scandium substituted on the hafnium site at the 180° domain wall on (010) in ferroelectric Pca2_1 HfO2, with the tetragonal pattern reversed and the polar layers in register, which is locally Pbca, charge -1, defect at (0, 0, 0) of the non-polar parent's cell, one defect per 53 Å² of wall | r2SCAN+rVV10 (remark: not checked against measurements; uncorrected for its images' field, which can attract the wall) | E_bind (defect–wall, positive when attractive) 0.018 eV | absolute domain-to-domain energy difference of the defect 0.000 eV
C in place of N at the 180° domain wall on (21-30) in wurtzite AlN, an IDB* with a kink every 2½ cells, whose step moves those kinks, at +2% biaxial strain across the polar axis, charge -1, one defect per 82 Å² of wall | PBEsol on r2SCAN+rVV10 geometries (remark: not checked against measurements; uncorrected for its images' field, which can attract the wall) | E_bind (defect–wall, positive when attractive) 0.010 eV | absolute domain-to-domain energy difference of the defect 0.000 eV
Be_Al at the 180° domain wall parallel to (11-20) in hexagonal wurtzite AlN, the armchair inversion boundary, charge -1, one defect per 107 Å² of wall | LDA on r2SCAN+rVV10 geometries (remark: not checked against measurements; uncorrected for its images' field, which can attract the wall) | E_bind (defect–wall, positive when attractive) 0.120 eV | absolute domain-to-domain energy difference of the defect 0.000 eV
Si in place of Zr at the 180° domain wall on (010) in polar orthorhombic (Pca21) ZrO2, with the tetragonal pattern reversed and the polar layers in register, which is locally Pbca, charge 0, defect at (0, 0, 0) of the non-polar parent's cell, one defect per 54 Å² of wall | PBEsol on r2SCAN+rVV10 geometries (remark: not checked against measurements) | E_bind (defect–wall, positive when attractive) 0.013 eV | absolute domain-to-domain energy difference of the defect 0.000 eV
a vacancy of O at the 180° domain wall on (100) in polar orthorhombic (Pca21) Hf0.5Zr0.5O2, with the tetragonal pattern reversed and the polar layers in register, cations ordered in planes that alternate along c, charge +1, defect at (0.25, 0.75, 0.25) of the non-polar parent's cell, 3-fold O site, one defect per 51 Å² of wall | r2SCAN on r2SCAN+rVV10 geometries (remark: not checked against measurements; the wall doesn't stay at some places; the wall slides freely from some places; uncorrected for its images' field, which can attract the wall) | E_bind (defect–wall, positive when attractive) 0.553 eV
substitutional Nb on the Ta site at the 180° (11-20) domain wall of LiTaO3 (R3c), the Y wall, charge 0, defect at (0, 0, 0) of the non-polar parent's rhombohedral cell, one defect per 81 Å² of wall | r2SCAN on r2SCAN+rVV10 geometries (remark: not checked against measurements) | E_bind (defect–wall, positive when attractive) -0.008 eV | absolute domain-to-domain energy difference of the defect 0.000 eV
strontium substituted on the hafnium site at the 180° domain wall on (100) in ferroelectric Pca2_1 HfO2, with the tetragonal pattern reversed and the polar layers in register, charge -2, defect at (0, 0, 0) of the non-polar parent's cell, one defect per 51 Å² of wall | PBEsol on r2SCAN+rVV10 geometries (remark: not checked against measurements; uncorrected for its images' field, which can attract the wall) | E_bind (defect–wall, positive when attractive) 0.305 eV | absolute domain-to-domain energy difference of the defect 0.003 eV
a vacancy of O at the 180° domain wall on (010) in polar orthorhombic (Pca21) ZrO2, with the tetragonal pattern reversed and the polar layers in register, which is locally Pbca, charge +2, defect at (0.25, 0.25, 0.25) of the non-polar parent's cell, 4-fold O site, one defect per 54 Å² of wall | r2SCAN+rVV10 (remark: not checked against measurements; uncorrected for its images' field, which can attract the wall) | E_bind (defect–wall, positive when attractive) -0.002 eV | absolute domain-to-domain energy difference of the defect 0.000 eV
Ge_Al at the 180° domain wall parallel to (10-10) in hexagonal wurtzite AlN, the zigzag inversion boundary IDB*, charge +1, one defect per 93 Å² of wall | HSE06 on r2SCAN+rVV10 geometries (remark: not checked against measurements; uncorrected for its images' field, which can attract the wall) | E_bind (defect–wall, positive when attractive) 0.018 eV | absolute domain-to-domain energy difference of the defect 0.000 eV
Gd_Ga at the 180° domain wall parallel to (10-10) in hexagonal wurtzite GaN, the zigzag inversion boundary IDB*, charge 0, one defect per 99 Å² of wall | PBEsol on r2SCAN+rVV10 geometries (remark: not checked against measurements) | E_bind (defect–wall, positive when attractive) 0.120 eV | absolute domain-to-domain energy difference of the defect 0.000 eV
Ce in place of Hf at the 180° domain wall on (010) in polar orthorhombic (Pca21) HfO2, with the tetragonal pattern reversed and the polar layers in register, which is locally Pbca, charge 0, defect at (0, 0, 0) of the non-polar parent's cell, one defect per 53 Å² of wall | PBEsol on r2SCAN+rVV10 geometries (remark: not checked against measurements) | E_bind (defect–wall, positive when attractive) 0.014 eV | absolute domain-to-domain energy difference of the defect 0.000 eV
substitutional N on the O site at the 180° (11-20) domain wall of LiNbO3 (R3c), the Y wall, charge -1, defect at (0.875, 0.25, 0.625) of the non-polar parent's rhombohedral cell, one defect per 82 Å² of wall | LDA on r2SCAN+rVV10 geometries (remark: not checked against measurements; uncorrected for its images' field, which can attract the wall) | E_bind (defect–wall, positive when attractive) 0.075 eV | absolute domain-to-domain energy difference of the defect 0.003 eV
W in place of Ti at the 180° domain wall on (100) in tetragonal PbTiO3, with a and b clamped to SrTiO3, charge +2, defect at (0.5, 0.5, 0.5) of the non-polar parent's cell, one defect per 65 Å² of wall | PBEsol on r2SCAN+rVV10 geometries (remark: not checked against measurements; uncorrected for its images' field, which can attract the wall) | E_bind (defect–wall, positive when attractive) 0.034 eV | absolute domain-to-domain energy difference of the defect 0.001 eV
interstitial proton attached to O at the 180° domain wall lying in the (100) plane of the polar o-phase (Pca2₁) of HfO2, with the tetragonal pattern reversed and the polar layers in register, charge +1, defect at (0.25, 0.75, 0.25) of the non-polar parent's cell, 3-fold O site, one defect per 51 Å² of wall | PBEsol on r2SCAN+rVV10 geometries (remark: not checked against measurements; uncorrected for its images' field, which can attract the wall) | E_bind (defect–wall, positive when attractive) 0.337 eV | absolute domain-to-domain energy difference of the defect 0.002 eV
hydrogen ion (H⁺, O–H bonded) at a wurtzite ZnO 180° DW (wall plane (10-10)), the zigzag inversion boundary IDB*, charge +1, one defect per 101 Å² of wall | r2SCAN+rVV10 (remark: not checked against measurements; the defect partly reverses its neighbours; uncorrected for its images' field, which can attract the wall) | E_bind (defect–wall, positive when attractive) 0.403 eV | absolute domain-to-domain energy difference of the defect 0.000 eV
nitrogen substituted on the oxygen site at the 180° domain wall on (100) in ferroelectric Pca2_1 Hf0.5Zr0.5O2, with the tetragonal pattern reversed and the polar layers in register, cations ordered in planes that alternate along c, charge -1, defect at (0.25, 0.75, 0.25) of the non-polar parent's cell, 3-fold O site, one defect per 51 Å² of wall | r2SCAN+rVV10 (remark: not checked against measurements; the wall doesn't stay at some places; uncorrected for its images' field, which can attract the wall) | E_bind (defect–wall, positive when attractive) 0.041 eV
substitutional Si atom occupying the Hf site at the (011) wall between head-to-tail 90° domains in polar orthorhombic HfO2 (Pca21), a twin that exchanges b and c, by the operation (a,c,b), charge 0, defect at (0.5, 0.5, 0) of the non-polar parent's cell, one defect per 74 Å² of wall | r2SCAN+rVV10 (remark: not checked against measurements; the wall slides freely from some places) | E_bind (defect–wall, positive when attractive) 0.991 eV
silicon substituted on the hafnium site at the 180° domain wall on (010) in ferroelectric Pca2_1 Hf0.5Zr0.5O2, with the tetragonal pattern kept and the polar layers in register, cations ordered in planes that alternate along c, at +1% biaxial strain across the polar axis, charge 0, defect at (0, 0, 0) of the non-polar parent's cell, one defect per 53 Å² of wall | PBEsol on r2SCAN+rVV10 geometries (remark: not checked against measurements; the defect partly reverses its neighbours; the wall slides freely from some places) | E_bind (defect–wall, positive when attractive) 0.790 eV
Er in place of Al at the 180° domain wall on (10-10) in wurtzite AlN, the zigzag inversion boundary IDB*, charge 0, one defect per 93 Å² of wall | r2SCAN on r2SCAN+rVV10 geometries (remark: not checked against measurements) | E_bind (defect–wall, positive when attractive) 0.030 eV | absolute domain-to-domain energy difference of the defect 0.000 eV
Zr_Al at the 180° domain wall parallel to (10-10) in hexagonal wurtzite AlN, the zigzag inversion boundary IDB*, charge +1, one defect per 185 Å² of wall | PBEsol on r2SCAN+rVV10 geometries (remark: not checked against measurements; uncorrected for its images' field, which can attract the wall) | E_bind (defect–wall, positive when attractive) 0.051 eV | absolute domain-to-domain energy difference of the defect 0.000 eV
cerium substituted on the zirconium site at the 180° domain wall on (010) in ferroelectric Pca2_1 ZrO2, with the tetragonal pattern kept and the polar layers in register, charge 0, defect at (0, 0, 0) of the non-polar parent's cell, one defect per 54 Å² of wall | r2SCAN on r2SCAN+rVV10 geometries (remark: not checked against measurements) | E_bind (defect–wall, positive when attractive) 0.246 eV | absolute domain-to-domain energy difference of the defect 0.003 eV
P_N at the 180° domain wall parallel to (21-30) in hexagonal wurtzite AlN, an IDB* with a kink every 2½ cells, whose step moves those kinks, charge 0, one defect per 82 Å² of wall | PBEsol on r2SCAN+rVV10 geometries (remark: not checked against measurements; a deeper place may be missing) | E_bind (defect–wall, positive when attractive) 0.050 eV
wurtzite ZnO with an oxygen vacancy at a 180° domain wall on the (10-10) plane, the zigzag inversion boundary IDB*, charge 0, one defect per 101 Å² of wall | LDA on r2SCAN+rVV10 geometries (remark: not checked against measurements) | E_bind (defect–wall, positive when attractive) 0.102 eV | absolute domain-to-domain energy difference of the defect 0.001 eV
a proton bound to N at the 180° domain wall on (10-10) in wurtzite GaN, the zigzag inversion boundary IDB*, charge +1, one defect per 99 Å² of wall | LDA on r2SCAN+rVV10 geometries (remark: not checked against measurements; uncorrected for its images' field, which can attract the wall) | E_bind (defect–wall, positive when attractive) 0.585 eV | absolute domain-to-domain energy difference of the defect 0.000 eV
wurtzite AlN with a nitrogen vacancy at a 180° domain wall on the (21-30) plane, an IDB* with a kink every 2½ cells, whose step moves those kinks, at -2% biaxial strain across the polar axis, charge +1, one defect per 81 Å² of wall | PBEsol on r2SCAN+rVV10 geometries (remark: not checked against measurements; uncorrected for its images' field, which can attract the wall) | E_bind (defect–wall, positive when attractive) 0.253 eV | absolute domain-to-domain energy difference of the defect 0.000 eV
lanthanum replacing hafnium paired with a vacancy of oxygen at the 180-degree domain wall on (010) in polar orthorhombic (Pca21) HfO2, with the tetragonal pattern reversed and the polar layers in register, which is locally Pbca, charge +1, defect at (0, 0, 0) and (0.25, -0.25, 0.25) of the non-polar parent's cell, 3-fold O site, one defect per 53 Å² of wall | r2SCAN on r2SCAN+rVV10 geometries (remark: not checked against measurements; the defect's form is only metastable; a lower form on the path isn't counted; uncorrected for its images' field, which can attract the wall) | E_bind (defect–wall, positive when attractive) -0.040 eV
Mn substituting for Ti with an associated O vacancy at the (100) 180° domain wall in the tetragonal phase of PbTiO3, with a and b clamped to SrTiO3, charge 0, defect at (0.5, 0.5, 0.5) and (0.5, 0, 0.5) of the non-polar parent's cell, one defect per 65 Å² of wall | r2SCAN on r2SCAN+rVV10 geometries (remark: not checked against measurements) | E_bind (defect–wall, positive when attractive) 0.469 eV | absolute domain-to-domain energy difference of the defect 0.001 eV
Mg substituting for Ti with an associated O vacancy at the (100) 180° domain wall in the tetragonal phase of BaTiO3, with a and b clamped to SrTiO3, charge 0, defect at (0.5, 0.5, 0.5) and (0.5, 0.5, 0) of the non-polar parent's cell, one defect per 65 Å² of wall | HSE06 on r2SCAN+rVV10 geometries (remark: not checked against measurements; the defect partly reverses its neighbours) | E_bind (defect–wall, positive when attractive) 0.026 eV | absolute domain-to-domain energy difference of the defect 0.039 eV
gadolinium substituted on the zirconium site at the 180° domain wall on (100) in ferroelectric Pca2_1 ZrO2, with the tetragonal pattern reversed and the polar layers in register, charge -1, defect at (0, 0, 0) of the non-polar parent's cell, one defect per 51 Å² of wall | PBEsol on r2SCAN+rVV10 geometries (remark: not checked against measurements; uncorrected for its images' field, which can attract the wall) | E_bind (defect–wall, positive when attractive) 0.147 eV | absolute domain-to-domain energy difference of the defect 0.000 eV
yttrium replacing hafnium paired with a vacancy of oxygen at the 180-degree domain wall on (010) in polar orthorhombic (Pca21) Hf0.5Zr0.5O2, with the tetragonal pattern kept and the polar layers in register, cations ordered in planes that alternate along c, charge +1, defect at (0, 0, 0) and (-0.25, -0.25, 0.25) of the non-polar parent's cell, 3-fold O site, one defect per 53 Å² of wall | r2SCAN on r2SCAN+rVV10 geometries (remark: not checked against measurements; the wall slides freely from some places; uncorrected for its images' field, which can attract the wall) | E_bind (defect–wall, positive when attractive) 1.072 eV
wurtzite AlN with Sc on an Al site and O on an N site, paired, at the 180° domain wall on (21-30), an IDB* with a kink every 2½ cells, whose step moves those kinks, charge +1, defect at (0.333, 0.667, 0) and (-0.333, 0.333, 0) of the non-polar parent's cell, one defect per 123 Å² of wall | LDA on r2SCAN+rVV10 geometries (remark: not checked against measurements; uncorrected for its images' field, which can attract the wall) | E_bind (defect–wall, positive when attractive) 0.227 eV | absolute domain-to-domain energy difference of the defect 0.000 eV
scandium substituted on the hafnium site at the 180° domain wall on (010) in ferroelectric Pca2_1 Hf0.5Zr0.5O2, with the tetragonal pattern reversed and the polar layers in register, which is locally Pbca, cations ordered in planes that alternate along c, charge -1, defect at (0, 0, 0) of the non-polar parent's cell, one defect per 53 Å² of wall | HSE06 on r2SCAN+rVV10 geometries (remark: not checked against measurements; uncorrected for its images' field, which can attract the wall) | E_bind (defect–wall, positive when attractive) 0.021 eV | absolute domain-to-domain energy difference of the defect 0.000 eV